the reaction Mo((CH3)3CN)2(N(CH3)2)(NH2)* → Mo((CH3)3CN)2(HN(CH3)2)(NH)* on Mo/N-terminated β-Mo2N(001) was studied in r2SCAN+rVV10//rev-vdW-DF2 (remark: this method puts whole depositions too far uphill), where its ΔrE for separately adsorbed species equals 1.63 eV.
H_i near the SiO2/Si0.75Ge0.25(110) interface, Si0.75Ge0.25 strained to Si (5.2 Å from interface 2 in a-SiO2, bonded to 1 O for q = +1 and to 1 Si for q = -1) was studied in TASK (remark: one site in one model; its depth differs with its charge; the same calculation in HSE06 missed its lab check), where its defect transition level (+1/-1) above EV of Si0.75Ge0.25 equals 0.68 eV.
A Si atom (in a molecule with no bond to the surface; bonded to N and 3 C) of intact adsorbed SiMe3(NMe2) on SiO2(101) (α-cristobalite, single SiOH: 4.9 nm⁻²) (adsorbed at an areal density of 0.61/nm²) was studied in r2SCAN+rVV10, where its Si–N bond length equals 1.78 angstrom, its minimum Si–C bond length equals 1.86 angstrom, its largest bond length d(Si–C) equals 1.87 angstrom and its perpendicular height above the outermost heavy atom of the adsorbate-free substrate equals 2.3 angstrom.
Within ωB97X-D3(BJ), gaseous ReF3⁺ (quartet, cation of: rhenium trifluoride) is found to have a zero-point energy EZP of 0.183 eV.
gaseous SH(NEtMe)⁻ (doublet, in loosely held pieces, anion of: (ethylmethylamido)hydridosulfur) was studied in ωB97X-D3(BJ), where its smallest S–H separation equals 1.345 angstrom and its sulfur–nitrogen distance equals 4.159 angstrom.
Within transition-state theory on rev-vdW-DF2//r2SCAN+rVV10, HfCl4 adsorbed on a full inhibitor layer of dichlorodimethylsilane (bound by SiMe2Cl2 + H* → SiC2H6Cl* + HCl; 2.6 per nm²), less one molecule per cell, on a-Si3N4 surface bearing 4.3 NH2 groups and 4.3 NH groups per nm² (at a gas pressure of 10 Pa, in a 1.16 nm² simulation cell) (remark: not checked against measurements; one patch of a glass that a learned potential made; the slab has a lower form; with estimated vibrations) is found to have a log10 θeq of the intact molecule at 250 °C, neglecting reactions of -1.3.
A surface Mo atom (bonded to 10 Mo, and to C and Si of the adsorbate; 0.1 Å above the adsorbate-free surface's top heavy atom) beside reacted SiMe3(NMe2) (split into C4H12NSi (on Mo) and CH3 (on Mo)) on bare (110)-oriented molybdenum surface (adsorbed at an areal density of 0.89/nm²) was studied in PBEsol ΔSCF on r2SCAN+rVV10 geometries (remark: its lab check passed, but had no case like this; other products may be lower), where its Mo 3d5/2 XPS peak position on a Fermi-referenced binding-energy scale calibrated with one measured line equals 227.78 eV and its Mo 3d5/2 relative binding energy (substrate line set to zero) equals -0.11 eV.
One Ar atom in a-Si:H with C_H = 10 at.% (simulation cell: H12Si108) (TS for passage through one cell's bottleneck, a ring of 12 Si, centre 1.52 Å from the closest atom of the undisturbed matrix, closest approach of guest Ar to host H 2.39 Å) was studied in r2SCAN+rVV10 (remark: a learned potential made the glass; bonds of the glass change), where its rigid-host harmonic ω_max of the guest equals 190 1/cm and its 2nd highest harmonic frequency of the guest (host atoms fixed) equals 170 1/cm.
Within r2SCAN+rVV10//rev-vdW-DF2, the reaction Ru(acac)2(CO)2(g) + AlCl3(g) + 5/2 H2(g) → RuAl(s) + 2 CH3CCC(CH3)O(g) + 2 CO(g) + 3 HCl(g) + 2 H2O(g) (acac: acetylacetonate) (remark: this method missed its lab check, putting depositions too far uphill) is found to have a ZPE-uncorrected reaction energy (electronic energies only) of 8.27 eV, a free energy of reaction, ΔGr, at 200 °C and a partial pressure of 1 bar for each gas of 4.23 eV, a free energy of reaction, ΔGr, at 300 °C and a partial pressure of 1 bar for each gas of 3.42 eV and a free energy of reaction, ΔGr, at 400 °C and a partial pressure of 1 bar for each gas of 2.62 eV.
The reaction Ru(EtCp)2 → Ru(EtCp)* + EtCp* (Ru(EtCp)2 = bis(ethylcyclopentadienyl)ruthenium) at a full inhibitor layer of acetic acid (bound by AcOH → C2H3O2* + ½ H2; 6.7 per nm²), less one molecule per cell, on bare Cu(111) (1.48 nm² cell, gas at 10 Pa) was studied in transition-state theory on r2SCAN+rVV10 (remark: not checked against measurements; an unconfirmed saddle; the inhibitors move aside, over an unknown barrier; with estimated vibrations), where its log10(ν / s⁻¹) of the reaction out of the adsorbed state at 250 °C equals 13.9 and its log10 of the first-order rate constant for reaction of the adsorbed species, in s⁻¹, at 250 °C equals -18.0.
Glide on (0001) with slip vector 1/3[11-20] in hexagonal HfB2 [P6/mmm] (glide plane in the 1.74 Å interlayer gap) was studied in LDA on r2SCAN geometries (remark: not checked against measurements), where its unstable stacking-fault energy, relaxed only along the normal equals 3835 mJ/m².
Within r²SCAN, a complex of a hydrogen interstitial and nitrogen replacing oxygen (H_i–N_O) in monoclinic HfO2 (at the O site with 3 Hf neighbors (average distance 2.08 Å), spin moment 1 μB in the +1 charge state and 0 μB in the 0 charge state) (remark: one charge is never the lowest (negative U)) is found to have a ΔQ (+1/0) of 2.65 amu^½ Å and a maximum displacement of any atom between the q = +1 and q = 0 geometries of 0.22 angstrom.